Calculated properties

| Formula | Space group | System | Functional | Remark | Result |
|---|---|---|---|---|---|
| Ba8RhAu4 | R-3m, No. 166 | In_Au center (site 1 of 2), substituted fraction x = 1/8 | r²SCAN+SOC | doubtful: it includes the strain energy of another functional's geometry | ΔE_sub 1.0 eV |
| KRbSe2O8F2 | P1, No. 1 | - | DFT (PBEsol) | - | ΔE_mix vs. P-1 RbSeO4F and P-1 KSeO4F 0.869 meV atom⁻¹ |
| Ti2SiO6 | Cc, No. 9 | - | rigid-ion Morse (force field) | - | volume per atom 15 A^3/atom |
| (010)-oriented AgTeSe4 surface | P2/c, No. 13 | film thickness 7.9 Å | HISS | doubtful: it includes the strain energy of another functional's geometry | surface energy 0.4 J/m2 |
| Pt3NiAl4 | P4/mmm, No. 123 | Cu_Pt center (14-fold site), substituted fraction x = 1/12 | r²SCAN+rVV10 | - | ΔE_sub 1.0 eV |
| Hf2TiNi4Si4 | Immm | Ag substituting for Ni, 1 in 12 | DFT (r2SCAN) | - | ΔE_sub 2.3 eV |
| TiNb5Mo6 | Immm | (001) surface, 20.3 Å film | HISS | - | work function 4.8 eV |
| (11-20)-oriented HfZr2N surface | R-3m, No. 166 | film thickness 9.6 Å | hybrid DFT (HSE06) | - | calculated VBM–CBM gap 0.0 eV |